DFT results

Crystal  Symmetry  Case  Theory  Remark  Result
surface reaction cyclo[CH(CH₂CH₃)CH₂CH₂CH₂CH₂CH₂](ads) → cyclo[C(CH₂CH₃)CH₂CH₂CH₂CH₂CH₂](ads) + H(ads) on Mo(321)  -  -  harmonic transition-state theory on r²SCAN+rVV10//rev-vdW-DF2  the same calculation in rev-vdW-DF2 missed its lab check on barriers  log10 k_fwd (s⁻¹) at 200 °C 5.8; log10 k_fwd (s⁻¹) at 300 °C 7.0; log10 k_fwd (s⁻¹) at 400 °C 7.9; log10 of the site-normalized backward rate constant in s⁻¹ at unit coverages, 300 °C 0.7; common logarithm of the reaction probability per molecule striking the surface from the gas at 300 °C -0.2
(101)-oriented α-cristobalite SiO₂ with a single-silanol surface concentration of 4.9 × 10¹⁴ cm⁻²  -  Cl atom (in C3H7Cl2Si; bonded to Si; accepting an H bond from O; one of 2 alike) of the adsorbed product of the step O-H* + Si(nPr)Cl3 → O-Si(nPr)Cl2* + HCl, coverage 0.61 per nm²  HSE06 ΔSCF on r²SCAN+rVV10 geometries  not checked against measurements; the product may have lower forms  core-level Cl 2p3/2 binding-energy shift (relative to Cl bonded to Si in gaseous Si(nPr)Cl3) -0.39 eV
amorphous In-Ga-Zn oxide (In:Ga:Zn = 2:1:3)  -  O atom (bonded to 2 In and 1 Zn; 3.01 Å from the defect) at an O vacancy holding one H (charge -1; as H on metal; the missing O was bonded to 2 In and 1 Zn; nearest metals Zn at 1.8 Å, In at 2.1 Å, In at 2.3 Å, In at 3.3 Å and In at 3.4 Å)  DFT-r2SCAN  not checked against measurements; a learned potential made the glass; metals trap two of the electrons, and in HSE06 such forms are almost never as stable as charge +1; includes a lasting rearrangement of the glass; without the cell's charged background, about 0.2 eV higher per unit of positive charge; with the core hole its sign may differ  initial-state O 1s core-level shift (CLS) from the mean O binding energy in the defect-free film -1.01 eV; initial-state chemical shift of the O 1s XPS binding energy from the same atom's defect-free value 0.15 eV
neutral P atom interacting with a neutral Y atom in vacuum  -  lowest electronic state found, relative to the separate atoms  scalar-relativistic r²SCAN  not checked against measurements  interaction energy ΔE_int at 1.8 Å 1.066 eV; interaction energy ΔE_int at 2 Å -2.090 eV; interaction energy ΔE_int at 2.2 Å -3.193 eV
Ta₂N (tantalum heminitride)  P-3m1  random vacancies on the Ta sublattice, 12.1 per 100 lattice sites, or 18% of the Ta sites  r²SCAN on PBEsol geometries  -  Fermi-level DOS per atom 0.38 states/(eV atom)
beta-trisilicon tetranitride  -  carbon-phosphorus pair (CSi–PSi), charge 0, C1 symmetry, local vibrational mode: the highest of 4, mainly a stretch of N-P  PBEsol at r²SCAN's lattice  -  harmonic vibrational wavenumber 1265 1/cm
a-Ga-Zn-O (cation ratio Ga:Zn = 1:5)  -  O atom (neighbours Ga at 1.85 Å (which has 4 O), Zn at 1.91 Å (4 O), Zn at 1.98 Å (3 O); 2.44 Å from the defect) at an O vacancy (charge 0; the missing O was bonded to 1 Ga and 3 Zn; nearest metals Zn at 1.3 Å, Zn at 1.6 Å, Zn at 1.8 Å, Ga at 2.3 Å and Zn at 3.3 Å)  DFT-r2SCAN  such values missed their lab check; a learned potential made the glass  NQCC C_Q for ¹⁷O 3.62 MHz; electric field gradient asymmetry parameter 0.28
amorphous HfO2 between TiN(001) electrodes  -  Ti atom (bonded to 1 O at 2.05 Å and 5 N at 2.08 to 2.12 Å; bonded to the added O; 2.1 Å into the electrode from the electrode's outer plane) at O on N's site (in the electrode's outer plane) in a stack  PBEsol ΔSCF on r²SCAN geometries  atoms' shifts narrowly missed their lab check; one small model of the interface; the stack has a lower, rebuilt form  Ti 2p chemical shift relative to the same atom in the absence of the defect 0.14 eV; Ti 2p core-level shift in the initial-state approximation, with respect to the same atom in the absence of the defect 0.20 eV; final-state contribution to the Ti 2p core-level shift relative to the same atom without the defect -0.06 eV
Si(100)-(2×1) with one F on each dimer atom and adsorbed NH₂  -  coverage 0.85 per nm², reacted: its N on 2 Si, inserted into a surface bond, and in the surface 1 Si-Si bond opened  r²SCAN+rVV10  not checked against measurements; electrons probably enter the slab's conduction band, so it's sensitive to the cell and method; other products may be lower  reactive adsorption energy relative to the gas-phase molecule (negative = exothermic) -2.93 eV
polar orthorhombic (Pca2_1) Hf₀.₅Zr₀.₅O₂, Y on 6.25% of cation sites, Ti on 3.12% of cation sites, compensating O vacancies on 1.56% of O sites  -  stress-free, one quasi-random Zr15Hf14Y2TiO63 cell  DFT-PBEsol  not checked against measurements  arithmetic mean of the Voigt and Reuss bulk moduli 208 GPa; Hill shear modulus, GH 98 GPa
alpha-aluminium oxide  -  silicon-hydrogen pair (Si_Al–Hᵢ), charge +1, spin 1/2, about C1 symmetry, nucleus: O with 1 Si at 1.84 Å, 3 Al at 1.91 to 2.01 Å and 1 H at 2.06 Å, 2.06 Å from the atom with the most spin  r²SCAN on HSE06 geometries  this charge is never the stable one; in a test radical the isotropic part was over 25% off the all-electron value  isotropic hyperfine interaction with the oxygen-17 nucleus -44.8 MHz; anisotropic part b of the ¹⁷O hyperfine interaction (A∥ = a_iso + 2b) -7.97 MHz
NiSi2  -  A step (close-packed, with a square microfacet) on the (111) surface, fluorite structure, unreconstructed, terrace ending in a whole Si-Ni-Si layer, one layer high, from the vicinal (113) surface with terraces 5.5 Å wide, third lowest-energy edge termination in PBEsol at midway chemical potentials, whose least coordinated atom is Ni with 4 neighbours, with 1 fewer Si atom per period than the crystal and its terraces would have, mean over the Si atoms with 9 neighbours within 2.80 Å  DFT-PBEsol  -  z − z_bulk (z along the outward normal of the vicinal surface) -0.03 Å; average change from bulk in the lengths of bonds to neighboring atoms -0.6 %